First-principles data

Formula & Symmetry & Case & Functional & Remark & ΔE$_{sub}$ [eV] \\
\hline
Ru1 Zn4 & I4/m & Cd-on-Zn substitution, 1/20 substitution & optB86b-vdW & doubtful: it includes the strain energy of another functional's geometry & 0.60 \\
Cd2Zn2S3Se & Amm2 & P substituting for S (site 2 of 2), 1 in 12 & PBEsol & - & 2.26 \\
Ge1 O8 Zr3 & I$\bar{4}$2m & Sn-on-Zr substitution (8-fold site), 1/12 substitution & LDA & doubtful: it includes the strain energy of another functional's geometry & 6.86 \\
Ca2Ta2O7 & Fd-3m & S substituting for O (next to 2 Ta), 1 in 28 & r2SCAN+D3(BJ)-ATM & - & 4.64 \\
Sc2ZnO4 & Fd-3m & Ga substituting for Zn, 1 in 4 & PBEsol & - & 0.79 \\
Cu2 La2 O5 & Pbam & As-on-Cu substitution, 1/8 substitution & PBEsol & - & -0.59 \\
Cu6Zn3Sn3S8Se4 & Cm & Ga substituting for Zn (site 1 of 3), 1 in 6 & PBEsol & - & 0.47 \\
Ga1 Te1 Y2 & C2/c & Si-on-Ga substitution, 1/10 substitution & LDA & doubtful: it includes the strain energy of another functional's geometry & -0.40 \\